DFT results

Compound; Symmetry; System; Theory; Result
LiFe6Ge4; R-3m, rhombohedral; u: 7.6, double counting: fixed, bands: r2scan, kelvin: 600; r2SCAN+DMFT at 600 K with U = 7.6 eV and a fixed double counting, paramagnetic; "DMFT gap in the paramagnetic phase 0.0 eV; maximum single-axis long-lived local moment of the paramagnetic phase from DMFT 1.47 Bohr magnetons; maximum instantaneous local moment along a single axis (DMFT) 2.17 Bohr magnetons"
Ti3Zn2N; P4132; -; r2SCAN+DMFT at 600 K with a fixed double counting, paramagnetic; "DMFT gap in the paramagnetic phase 0.0 eV; DMFT mass renormalization 1.29"